Q: What does HSE06 give for the (100) surface of La4CoTe2 [I4/mmm] (7.3 Å film)?
A: The density of states N(E) averaged over approximately E_F ± 0.2 eV is 0.562 states/eV per atom.

Task: estimate the WC result for platinum silicide (Pt2Si3) [P6_3/mmc].
Answer: density of states N(E) averaged over approximately E_F ± 0.4 eV 0.289 states/eV per atom

Q: What does PBEsol+DMFT give for a substitutional chromium impurity at the manganese site (CrMn) in manganese telluride (MnTe2) [Cmcm] (on 1 of 8 sublattice sites)?
A: The long-time d-shell moment in the paramagnet (maximum over sites) is 3.282 μB and the largest unscreened (instantaneous) d-shell local moment is 3.494 μB.

Task: estimate the MACE-MPA-0 (machine-learned potential) result for intermetallic AgCuAl [I4mm].
Answer: bulk modulus K 98 GPa

Task: estimate the PBEsol result for the (11-20) surface of Pt2AgB [R3m] (9.1 Å film).
Answer: density of states N(E) averaged over approximately E_F ± 0.2 eV 0.304 states/eV per atom

Q: What does PBEsol give for a substitutional gallium impurity at the cobalt site (GaCo) in intermetallic Fe2CoSn3 [Cmmm] (on 1 of 6 sublattice sites)?
A: The density of states N(E) averaged over approximately E_F ± 0.4 eV is 0.859 states/eV per atom, the near-E_F spin polarization is -36.71 %, the total spin magnetic moment of the cell is 15.43 μB and the maximum site-projected spin moment is 1.733 μB.

Task: estimate the r2SCAN result for a (311)-oriented surface of L12 Pd3Cu (11.5 Å thin film).
Answer: mean NN distance 2.636 Å, slab thickness between the outermost nuclei 10.32 Å and shortest nearest-neighbor distance 2.571 Å

Q: What does WC give for neutral zinc on the silver site (ZnAg) (14-fold site) in intermetallic ScAg8Zn4 [C2/m] (26-atom simulation cell, with respect to the elemental phases) (remark: doubtful: it includes the strain energy of another functional's geometry)?
A: The ΔE_f is 0.1 eV.

Q: What does MACE-MPA-0 (machine-learned potential) give for hafnium titanium germanide (HfTiGe) [I4/mmm]?
A: The atomic volume is 18 Å3/atom.

Task: estimate the WC result for rubidium lithium fluoride (RbLi2F3) [I4/mmm].
Answer: enthalpy of formation -3.0 eV per atom

Task: estimate the r2SCAN result for a substitutional germanium impurity at the phosphorus site (GeP) (site 2 of 2) in La4P3Sb [Pmmm] (on 1 of 12 sublattice sites).
Answer: lattice parameter a 4.364 Å, lattice parameter b 6.224 Å, unit-cell parameter c 8.800 Å, average distance from the impurity site to the 6 nearest atoms 3.157 Å and ΔV_atom/V_atom 0.494 %

Q: What does LDA give for the (11-20) surface of Zr2PtPdGa2 [P-6m2] (11.2 Å film)?
A: The workfunction is 4.8 eV.